{"compound": "MgZnAl4O8", "space_group": "Amm2", "method": "vdW-DF3-opt2", "computed band gap [eV]": 4.14}
{"compound": "Pb3Si4C5", "space_group": "P3m1", "method": "hybrid DFT (HSE06)", "density of states within about 0.4 eV of the Fermi level [states/eV per atom]": 0.207}
{"compound": "NaLa2TlS4", "space_group": "P2/m", "method": "hybrid DFT (HSE06)", "density [g/cm³]": 4.714, "mean distance to the nearest neighbour [Å]": 2.958, "lattice constant a [Å]": 7.375, "lattice constant b [Å]": 4.254, "lattice constant c [Å]": 7.533, "β of the conventional cell [°]": 109.2}
{"compound": "InAl4N2P3", "space_group": "R3m", "system": "+2% biaxial strain parallel to (0001)", "method": "hybrid DFT (HSE06)", "volume [Å³ per atom]": 17.7}
{"compound": "cubic perovskite BaNbO3", "space_group": "Pm-3m", "system": "+0.5% biaxial strain in the (111) plane", "method": "DFT (r2SCAN)", "density of states within about 0.2 eV of the Fermi level [states/eV per atom]": 0.255, "energy relative to the unstrained cell [meV/atom]": 0.541, "mean in-plane stress, positive in tension [GPa]": 1.536}
{"compound": "FeCo3Si2", "space_group": "C2/m", "system": "C2/m order with 47% unlike pairs", "method": "PBEsol+DMFT", "largest lasting moment of a d shell in the paramagnet [μB]": 2.195, "largest instantaneous moment of a d shell [μB]": 2.486}
{"compound": "WMo10", "space_group": "C2/m", "method": "PET-OMat-S (machine-learned potential)", "volume [Å³ per atom]": 15.8}
{"compound": "MnSnS4", "space_group": "P2/m", "system": "spins antiparallel between neighbouring (010) planes", "method": "rev-vdW-DF2", "largest spin moment on one atom [μB]": 2.735, "energy relative to the ferromagnetic start [meV per Mn atom]": 63.21}
{"compound": "La4GeAsSe2", "space_group": "Imma", "system": "Imma chemical order, 46% hetero-pairs", "method": "DFT (PBEsol)", "formation energy [eV per atom]": -1.65}
{"compound": "C9H6CrO3", "space_group": "P2_1/m", "system": "at 1 gigapascals", "method": "HSE06+D3", "longest distance from C to its first shell of neighbours [Å]": 1.163, "change in volume [%]": -6.985}
{"compound": "BaLaNSe", "space_group": "Pca2_1", "method": "CAM-B3LYP", "computed band gap [eV]": 5.00}
{"compound": "ordered Cd0.5Zn0.5Se", "space_group": "Amm2", "method": "DFT (r2SCAN)", "volume [Å³ per atom]": 22.7}
{"compound": "BaMgF4", "space_group": "Cmcm", "method": "DFT (r2SCAN)", "remark": "doubtful: two programs disagree under PBEsol", "hole mass (harmonic mean over directions) [m_e]": 2.705}
{"compound": "RbO4Cl", "space_group": "P4_2/nmc", "method": "PBE0@PBE", "computed smallest direct gap [eV]": 8.397}
{"compound": "Ir3NiGe4", "space_group": "Pm", "method": "MACE-MPA-0 (machine-learned potential)", "lowest optical phonon at the zone centre (negative if imaginary) [cm⁻¹]": 70.94}
{"compound": "BeZnTe2", "space_group": "Pna21", "method": "DFT (PBEsol)", "formation energy [eV per atom]": -0.37}